Calculated properties

Crystal, System, Theory, Remark, Result
"SiO₂(101) (α-cristobalite, single SiOH: 4.9 nm⁻²)", "C atom (in C6H16HfN2O; bonded to 3 H and N; one of 2 alike) of the adsorbed product of the step O-Hf(NEtMe)3* + O → O-HfO(NEtMe)2* + NEtMe (earlier: Hf(NEtMe)4 binds at O-H and loses NEtMe as HNEtMe), at a coverage of 0.61/nm²", PBEsol ΔSCF on r2SCAN+rVV10 geometries, "its lab check passed, but had no case like this; the product may have lower forms", "C 1s core ionization energy (relative to the vacuum level of the surface with no adsorbate, calibrated using one experimental peak) 291.34 eV"
amorphous HfO₂ with 6.7 OH/nm², "reaction O-H* + Zr(NMe2)4 → O-Zr(NMe2)3* + HNMe2 (first ligand exchange), in-plane supercell area 1.19 nm²", r2SCAN+rVV10, one patch of a glass that a learned potential made, "d_Zr-O (new bond, final state) 2.13 Å"